First-principles data

According to DFT (PBEsol), α-GaF3 (on the lattice of AlF3) has a lowest ω_opt(Γ) (< 0 if imaginary) of 168.7 cm-1, an average ε∞ of 2.381, a zero-frequency electronic refractive index (directional average) of 1.543 and a refractive index difference ne − no of -0.008. Experimentally, unstrained GaF3 (R-3c) has a refractive index of 1.438 (at 589 nm).

According to DFT (r2SCAN), wurtzite InP (space group P63mc, no. 186) has a lowest ω_opt(Γ) (< 0 if imaginary) of 54.17 cm-1.

According to PET-OMat-S (machine-learned potential), Ru2IrNi (space group P3m1) has a lowest ω_opt(Γ) (< 0 if imaginary) of 102.3 cm-1.

At the GFN1-xTB (tight binding) level, the indium gallium arsenide InGa2As3 (space group I-4m2, no. 119) (-1.2% biaxial strain in the (001) plane) shows a lowest ω_opt(Γ) (< 0 if imaginary) of 31.75 cm-1.

At the DFT (PBE) level, AlB2-type ZrB2 (-2.4% biaxial strain in the (0001) plane) shows a lowest ω_opt(Γ) (< 0 if imaginary) of 460.0 cm-1.

According to DFT (LDA), L12 AuCu3 (space group Pm-3m, no. 221) has a lowest ω_opt(Γ) (< 0 if imaginary) of 127.3 cm-1.

At the DFT (PBEsol) level, the gallium phosphide GaP (space group R-3m, no. 166) shows a lowest ω_opt(Γ) (< 0 if imaginary) of 69.48 cm-1.

At the non-SCC DFTB (tight binding) level, α-quartz SiO2 (-1.5% biaxial strain in the (0001) plane) shows a lowest ω_opt(Γ) (< 0 if imaginary) of 118.1 cm-1.

At the PET-OMat-S (machine-learned potential) level, W2TeO9 (space group Cmmm, no. 65) shows a lowest ω_opt(Γ) (< 0 if imaginary) of 38.99 cm-1.

At the DFT (r2SCAN) level, β-ErH2 (space group Fm-3m, no. 225) shows a lowest ω_opt(Γ) (< 0 if imaginary) of 922.6 cm-1.

According to SevenNet-l3i5 (machine-learned potential), RuNi2Sn intermetallic (space group Fm-3m, no. 225) has a lowest ω_opt(Γ) (< 0 if imaginary) of 118.6 cm-1.

According to DFT (PBEsol), Ru2NiAl intermetallic (space group Fm-3m, no. 225) (at 6 GPa) has a lowest ω_opt(Γ) (< 0 if imaginary) of 159.3 cm-1.

According to DFT (PBEsol), Pb3ZrSn2O9 (space group Cm) has a lowest ω_opt(Γ) (< 0 if imaginary) of -27.18 cm-1.

At the MACE-MPA-0 (machine-learned potential) level, NaLiTaNbO6 (space group R3, no. 146) shows a lowest ω_opt(Γ) (< 0 if imaginary) of 131.6 cm-1.

At the DFT (PBEsol) level, L12 Fe3Pt shows a lowest ω_opt(Γ) (< 0 if imaginary) of 137.3 cm-1.

According to DFT (PBEsol), LuGaPAs (space group Pmm2) (+1.6% biaxial strain in the (010) plane, other dimensions held) has a lowest ω_opt(Γ) (< 0 if imaginary) of 55.10 cm-1.